Simulation summary

Within DFT (LDA), a (100)-oriented antimony tritelluride surface (space group #71) (6.5 Å slab) (remark: doubtful) is found to have a DOS near EF (about ±0.2 eV) of 0.405 states/eV per atom.
Within SevenNet-0 (machine-learned potential), a neutral Zn vacancy in MgZnO2 (space group R-3m) (28-atom cell, from the pure elements) is found to have a ΔEf of 4.1 eV.
a (111)-oriented Tl3Th surface (space group #221) (8.2 Å slab) was studied in DFT-PBEsol, where its work function Φ equals 3.8 eV.
a (001)-oriented rock-salt calcia surface (9.7 Å slab) was studied in DFT-PBE, where its calculated direct band gap equals 2.856 eV. As measured, bulk CaO (NaCl type, Fm-3m) has a smallest direct gap of 6.88 eV (single crystal, 2 K, direct gap at X point).
A neutral Sn-site vacancy in SnCu3 (space group #194) (24 atoms per supercell) was studied in BLYP, where its DOS near EF (about ±0.4 eV) equals 0.288 states/eV per atom.
a (110)-oriented niobium mononitride surface (space group #109) (5.1 Å slab) was studied in PW91, where its CBM depth below vacuum equals 2.9 eV.
a (100)-oriented tetragonal zirconium oxide surface (5.4 Å slab) was studied in HSE06@PBE, where its calculated energy band gap equals 4.5 eV. When bulk ZrO2 (tetragonal, P42/nmc) is measured, the band gap is 5.8 eV.
a (11-20)-oriented AlGaPSb surface (space group #160) (8.2 Å slab) was studied in rSCAN (remark: doubtful: it includes the strain energy of another functional's geometry), where its surface energy σ equals 0.6 J/m^2.
a (11-20)-oriented AlBNSb surface (space group #160) (10.2 Å slab) was studied in DFT-PBEsol, where its average nearest-neighbor distance ⟨dNN⟩ equals 1.793 Å, its film thickness measured between the outermost atomic centers equals 9.614 Å and its minimum interatomic distance equals 1.413 Å.
SnSi3 (space group #11) was studied in DFT-r2SCAN, where its a equals 6.666 Å, its b equals 3.952 Å and its cell parameter along the c axis equals 7.053 Å.
Within PBE+D3, Sb at the Se position (site 2 of 4) in KRbSe3 (space group #1) (1 of 18 replaced) (remark: doubtful: it includes the strain energy of another functional's geometry) is found to have a substitution energy E_sub of 1.3 eV.
Within WC, a (001)-oriented Al2Co surface (space group #139) (12.4 Å slab) is found to have a calculated energy band gap of 0.0 eV.